CsRb3Na2O6 (space group Pmm2) was studied in DFT-PBEsol (remark: doubtful: the cell and its end members may not have kept one structure), where its mixing energy relative to CsRbO2 and RbNaO2 in the Pmmn structure equals 30.15 meV atom⁻¹.

Within MACE-MPA-0 (machine-learned potential), Cs5Rb6NaO12 (space group Pmm2) (remark: doubtful: the cell and its end members may not have kept one structure) is found to have a mixing energy relative to CsRbO2 and RbNaO2 in the Pmmn structure of 10.87 meV atom⁻¹.